{"formula": "La₂Ni₂AsP", "sg": "P-6m2, No. 187", "case": "(11-20) surface plane, 4.1 Å thick", "xc": "r2SCAN", "mean nearest-neighbour (NN) spacing [Å]": 2.426, "film thickness (nucleus to nucleus) [Å]": 2.509, "minimum interatomic distance [Å]": 2.193}
{"formula": "La₂Pt₃PdSn₂", "sg": "P3m1, No. 156", "case": "(11-20) surface plane, 6.9 Å thick", "xc": "r2SCAN", "mean nearest-neighbour (NN) spacing [Å]": 2.778, "film thickness (nucleus to nucleus) [Å]": 4.697, "minimum interatomic distance [Å]": 2.651}